Simulation summary

compound & space group & method & result \\
\hline
CoPdY$_{4}$ & No. 15 & DFT (r2SCAN) & volume 25.6 Å³ per atom \\
CuS$_{5}$TiY$_{2}$ & No. 36 & DFT (r2SCAN) & net moment 0.00 μB per atom \\
Bi$_{2}$Ca$_{6}$Pt & No. 189 & r2SCAN+rVV10 & energy of formation -0.84 eV per atom \\
Ge$_{2}$LaMgPd$_{2}$ & No. 164 & DFT (r2SCAN) & quadrupole coupling size (Mg) 4.21 MHz; highest NQR line (Mg) 1.26 MHz; field gradient Vzz (Pd) 2.66 ×10²¹ V/m²; field gradient's asymmetry (Pd) 0.00; quadrupole coupling size (Pd) 42.4 MHz; highest NQR line (Pd) 12.7 MHz \\
TiCoZn2 & P21/m & DFT (r2SCAN) & plasma frequency 2.40 eV; rms Fermi velocity 2.32 ×10⁵ m/s; resistivity times mean free path 21.1 ×10⁻¹⁶ Ω m²; lowest plasma frequency 1.51 eV; highest plasma frequency 3.42 eV; resistivity times mean free path along best axis 10.6 ×10⁻¹⁶ Ω m² \\
C$_{14}$H$_{6}$Ag$_{2}$N$_{2}$NiO$_{10}$ & No. 2 & r2SCAN+rVV10 & elastic constant (C11) 58.5 GPa; elastic constant (C12) 23.2 GPa; elastic constant (C13) 23.8 GPa; elastic constant (C22) 38.4 GPa; elastic constant (C23) 27.4 GPa; elastic constant (C33) 42.1 GPa \\
Ba$_{3}$Ge$_{4}$Zn$_{2}$ & No. 12 & DFT (r2SCAN) & electrons per atom (filled shells, Ba 5p) 6.0; band centre from the Fermi level (filled shells, Ba 5p) -13.84 eV; electrons per atom (filled shells, Zn 3d) 10; band centre from the Fermi level (filled shells, Zn 3d) -7.63 eV; electrons per atom (filled shells, Ge 4s) 1.6; band centre from the Fermi level (filled shells, Ge 4s) -8.50 eV \\
CrRb$_{3}$S$_{3}$ & No. 2 & r2SCAN+rVV10 & computed least direct gap 0.67 eV \\